Calculated properties

[r²SCAN] Fe2Ir9Rh in P4/mmm, neutral Rh vacancy, 48-atom cell, from the pure elements (remark: doubtful: the cell may not be fully relaxed): ΔEf = 1.68 eV
[r2SCAN+D3(BJ)] ordered GaTe₀.₅Se₀.₅ in Pnma: formation enthalpy = -0.53 eV per atom
[r2SCAN+rVV10] YSc₅S₆ in C2/m, neutral V_Sc (site 1 of 3), cell size N_atoms = 36: density of electronic states g(E) within roughly 0.4 eV on either side of the Fermi level = 0.474 states/eV per atom
[HSE06] Sr2AgZn in P4/mmm: density of electronic states g(E) within roughly 0.2 eV on either side of the Fermi level = 0.721 states/eV per atom, ⟨vF⟩ = 5.436 10⁵ m/s
[PBEsol+D3(BJ)] CaCdC₄N₄S₄ in C2: average electron effective mass = 1.01 m₀
[r²SCAN] Ca₂Mg₃Ir in P6₃/mmc: a = 5.929 Å, lattice parameter c = 9.169 Å
[r2SCAN+D3(BJ)-ATM] Lu₂Cu₂In in P4/mbm (remark: doubtful: it includes the strain energy of another functional's geometry): formation enthalpy = -0.44 eV per atom
[PET-MAD-S 1.6 (machine-learned potential)] Cs₂SnZn₂Te₄ in C2/m (remark: without LO-TO splitting): ω_max(Γ) = 191 cm-1
[HSE06] TlSbSe2 in P1: calculated largest energy gap near the Fermi level = 0.798 eV, calculated E_LUMO − E_HOMO = 0.798 eV; vs observed: TlSbSe2 (monoclinic, P21): band gap = 0.82 eV (single crystal)
[PBEsol] Sn3Ge8Si in Pmm2: density of electronic states g(E) within roughly 0.4 eV on either side of the Fermi level = 0.091 states/eV per atom
[r²SCAN] (0001) ordered Sn₀.₅Ge₀.₅ surface in P6₃/mmc, 7.1 Å film with H-terminated surfaces: film thickness t between the outermost non-hydrogen atom centers = 4.135 Å, minimum pair distance r_min (H atoms omitted) = 2.445 Å
[r²SCAN] Ti₂Ge in I4/mmm: density of electronic states g(E) within roughly 0.4 eV on either side of the Fermi level = 0.926 states/eV per atom
[r2SCAN+D4] BeZnSe₂ in Cm, neutral Seᵢ, 32-atom supercell, elemental reference states (remark: doubtful: it includes the strain energy of another functional's geometry): ΔEf = 2.53 eV
[HISS] NiBi2 in Pa-3, (001) surface, 9.7 Å film: density of electronic states g(E) within roughly 0.2 eV on either side of the Fermi level = 0.398 states/eV per atom
[HSEsol] (101̄0) Mg₂Rh surface in P6̄2m, 19.4 Å thick layer: calculated E_gap = 0.00 eV
[r2SCANh] ordered Mg₀.₅Zn₀.₅O in Pmc2₁: calculated largest energy gap near the Fermi level = 3.046 eV, calculated E_LUMO − E_HOMO = 3.046 eV; vs observed: Mg0.5Zn0.5O (alloy): band gap = 4.5 eV (film, metastable solid solution)
[PBEsol] Nb₃Mo₃CN₅ in P3m1, neutral V_Nb (site 3 of 3), 48-atom supercell, elemental reference states: ΔEf = 1.46 eV
[SevenNet-l3i5 (machine-learned potential)] 1T-HfTe₂, Zn_Hf, 1-in-9 replacement (remark: doubtful: it includes the strain energy of another functional's geometry): energy of substitution = 2.17 eV
[r2SCAN+D3(BJ)] VSe₅ in Cmcm: net spin moment = 0.17 μ_B/atom
[r²SCAN] Nb₆RhNi in Pm3̄, neutral Ni_Rh, cell size N_atoms = 32: density of electronic states g(E) within roughly 0.4 eV on either side of the Fermi level = 0.958 states/eV per atom
[LDA] 2H-TaSe2 in P63/mmc: density of electronic states g(E) within roughly 0.4 eV on either side of the Fermi level = 0.661 states/eV per atom
[vdW-DF-C09] stannite Cu₂CdGeSe₄ in I4̄2m, Ag_Cd, 1-in-5 replacement (remark: doubtful: it includes the strain energy of another functional's geometry): energy of substitution = 1.00 eV
[PBEsol] (110) TiRh₂Al₃ surface in P4/mmm, 4.2 Å thick layer: work function Φ = 4.57 eV
[r²SCAN] V₂MnCo₉ in P4/mmm, neutral Mn_Co (site 1 of 4), 48-atom supercell, elemental reference states (remark: doubtful): ΔEf = 0.00 eV
[PBEsol] BaCaAuO₂Cl in P2/m: mean clamped-ion dielectric constant = 3.976, directionally averaged long-wavelength refractive index = 1.994
[r²SCAN] Pb₄Si₄Ge₅C₃ in Imm2: volume per atom = 21.4 Å³/atom
[WC] (100) In₂TeS₄ surface in I4/m, 10.9 Å thick layer: E_vac − E_CBM = 4.56 eV
[r²SCAN] InGa₂AlPN₃ in Cm: calculated E_gap = 0.28 eV
[r²SCAN] IrGaAl₄ in I4₁/amd: a = 5.955 Å, lattice parameter c = 11.81 Å, theoretical density = 5.864 g/cm3, mean distance to the closest neighbouring atom = 2.534 Å, minimum atomic pair distance r_min = 2.515 Å
[r²SCAN] (110) Ta₃Nb₄ surface in I4/mmm, 4.6 Å thick layer (remark: doubtful): density of electronic states g(E) within roughly 0.2 eV on either side of the Fermi level = 1.329 states/eV per atom
[LDA] SrIrRh2Ga4 in R-3m, Ba substituting for Sr, 1 in 4: density of electronic states g(E) within roughly 0.4 eV on either side of the Fermi level = 0.408 states/eV per atom
[HISS] Fe2Sb3 in R-3c, (10-11) surface, 10.4 Å film: net spin moment = 0.96 μ_B/atom